First-principles data

NO3Cl in P2_12_12_1 | r2SCAN+D4 | magnetic moment: 0.00 μ_B/atom
double perovskite Ba2CaMoO6 | r2SCAN | magnetic moment: 0.00 μ_B/atom
In3Te2Se2 in C2/m | r2SCAN+rVV10 | magnetic moment: 0.00 μ_B/atom
AgAlP2Se6 in C2 | r2SCAN+rVV10 | magnetic moment: 0.00 μ_B/atom
Nd2Mo4O15 in P-1 | HSE06 (remark: 4f moments left out) | magnetic moment: 0.00 μ_B/atom
PdSbTe in P2_13 | PBEsol | magnetic moment: 0.00 μ_B/atom
Cu2ZnSnS4 in I-42m | r2SCAN | magnetic moment: 0.00 μ_B/atom
Li6Mg in R-3 | r2SCAN | magnetic moment: 0.00 μ_B/atom
Y3InO6 in R-3 | r2SCAN | magnetic moment: 0.00 μ_B/atom
Cs2Li2SiO4 in P-1 | r2SCAN | magnetic moment: 0.00 μ_B/atom
Al5As3S3 in Pmm2 | r2SCAN+rVV10 | magnetic moment: 0.00 μ_B/atom
Ba3Mo2O9 in C2/c | HSEsol | magnetic moment: 0.00 μ_B/atom
KCu(CO3)F in Pmc2_1 | r2SCAN | magnetic moment: 0.00 μ_B/atom
ScHfSn in P6_3/mmc | r2SCAN | magnetic moment: 0.21 μ_B/atom
Hg3CdTe4 in P-43m | r2SCAN+rVV10 | magnetic moment: 0.00 μ_B/atom
Hf2NbMn3 in P6_3/mmc | r2SCAN | magnetic moment: 0.00 μ_B/atom
GdNiAl2 in Cmcm | r2SCAN | magnetic moment: 1.84 μ_B/atom
LiNiVO4 in P4_122 | r2SCAN+U (remark: the magnetic order is undecided) | magnetic moment: 0.29 μ_B/atom
Ga2Te3 in Cc | r2SCAN | magnetic moment: 0.00 μ_B/atom
Al2GeTe in I-42d | HSE06+D3 | magnetic moment: 0.00 μ_B/atom
Li2MgTiO4 in P2/m | r2SCAN+rVV10 | magnetic moment: 0.00 μ_B/atom
TaNi6In in P63/mmc | r2SCAN | magnetic moment: 0.00 μ_B/atom
TiTeS in P2_1/m | r2SCAN+D4 | magnetic moment: 0.00 μ_B/atom
MnSb4O12 in P1 | r2SCAN+U | magnetic moment: 0.00 μ_B/atom